Calculated properties

At the DFT (PBE) level, CdZn3S2Te2 [Amm2] (Imm2 site ordering) (remark: doubtful: it includes the strain energy of another functional's geometry) shows an energy relative to the ordered Cmm2 structure of 2.926 meV/atom.

According to DFT (PBEsol), Ba2ZrPbO6 [Fm-3m] ((111) in-plane biaxial strain of -0.75%) has a calculated electronic band gap of 2.42 eV.

According to BLYP+D3, CsCuCl3 [C2221] ((001) in-plane biaxial strain of -0.5%) has a strain energy per atom of 0.218 meV/atom and an average in-plane stress (tensile positive) of -0.250 GPa.

At the DFT (PBE) level, SrSc2TiO6 [R32] shows a ΔEf of -3.09 eV atom⁻¹.

At the DFT (PBE) level, Ca2TiRuO6 [I4/m] (on the lattice of Sr2TiRuO6) shows a magnetization M of 0.20 Bohr magnetons per atom.

At the PET-OMat-S (machine-learned potential) level, Ti4MoN5 [P-6m2] shows an isotropic shear modulus μ (Hill approximation) of 188.3 GPa, a polycrystalline Young's modulus (Hill) of 459.5 GPa, an elastic constant C11 of 528.6 GPa, an elastic constant C12 of 127.1 GPa, an elastic constant C13 of 122.5 GPa and an elastic constant C33 of 676.3 GPa.

At the PET-OMat-S+D3(BJ) (machine-learned potential) level, HfZrSe4 [P-3m1] (+0.75% biaxial strain in the (0001) plane) shows a strain energy per atom of 1.157 meV/atom and an average in-plane stress (tensile positive) of 0.999 GPa.

According to DFT (PBEsol), SnS [Pnma] (remark: without LO-TO splitting) has a maximum zone-center phonon frequency (no LO-TO splitting) of 275 cm^-1.

According to revPBE, Ga3AlO6 [Cm] ((010) in-plane biaxial strain of -0.5%) (remark: doubtful) has a directionally averaged hole effective mass (harmonic mean) of 3.215 m₀.

According to DFT (PBE), Co2Si [Fm-3m] has a bulk modulus B of 186 GPa.

According to MACE-MPA-0 (machine-learned potential), CdZnO2 [P-6m2] (in the unit cell of MgZnO2) has an elastic constant C11 of 302.6 GPa, an elastic constant C12 of 376.5 GPa, an elastic constant C13 of 196.2 GPa, an elastic constant C33 of 472.5 GPa and an elastic constant C44 of 35.55 GPa.

According to DFT (PBEsol), Mo [Im-3m] has a density of states N(E) averaged over approximately EF ± 0.2 eV of 0.618 states/eV per atom and a mean magnitude of the group velocity on the Fermi surface of 8.009 10⁵ m/s.

At the DFT (LDA) level, TaV3O8 [Pmmm] (on the lattice of TaNb3O8) shows a density of states N(E) averaged over approximately EF ± 0.4 eV of 0.574 states/eV per atom, a spin polarisation near the Fermi level of 85.01 % and a max. atomic spin moment ms of 1.571 μ_B.

At the rVV10 level, NbW3S8 [Pmm2] ((010) in-plane biaxial strain of +3.6%) shows a density of states N(E) averaged over approximately EF ± 0.4 eV of 0.216 states/eV per atom.

At the rev-vdW-DF2 level, Ga2BiBr [R3m] shows an electron effective mass m* of 0.07 m₀.

According to MACE-MPA-0 (machine-learned potential), Ba2HfPbO6 [P4/mmm] has an isotropic shear modulus μ (Hill approximation) of 71.14 GPa, a polycrystalline Young's modulus (Hill) of 179.8 GPa, a polycrystalline Poisson's ratio ν (Hill average) of 0.264, a polycrystalline longitudinal sound velocity of 5.248 km s⁻¹, a transverse elastic wave velocity in the polycrystal of 2.972 km s⁻¹ and a Debye temperature derived from elastic moduli of 393.9 K.